First-principles data

the gas-phase protolysis MoCl5 + CH3CH2OH → Mo(CH3CH2O)Cl4 + HCl by ωB97M-V//ωB97X-D3(BJ) (remark: this method missed its lab check on transition metals' reaction enthalpies) => 298 K reaction enthalpy -57.2 kJ mol⁻¹, Gibbs free energy of reaction at 100 °C and 1 bar -48.9 kJ mol⁻¹, Gibbs free energy of reaction at 200 °C and 1 bar -46.1 kJ mol⁻¹, Gibbs free energy of reaction at 300 °C and 1 bar -43.4 kJ mol⁻¹, Gibbs free energy of reaction at 400 °C and 1 bar -40.7 kJ mol⁻¹
gas-phase ligand exchange WOF4 + Al(N(CH3)2)3 → WO(N(CH3)2)F3 + Al(N(CH3)2)2F by ωB97M-V//ωB97X-D3(BJ) (remark: not checked against measurements) => 298 K reaction enthalpy -74.4 kJ mol⁻¹, Gibbs free energy of reaction at 100 °C and 1 bar -86.5 kJ mol⁻¹, Gibbs free energy of reaction at 200 °C and 1 bar -89.2 kJ mol⁻¹, Gibbs free energy of reaction at 300 °C and 1 bar -91.8 kJ mol⁻¹, Gibbs free energy of reaction at 400 °C and 1 bar -94.4 kJ mol⁻¹